Within MACE-MPA-0 (machine-learned potential), CoNiGeSi (P21/m) is found to have a minimum optical phonon frequency ω_min at the Γ point (imaginary modes negative) of 122.5 1/cm.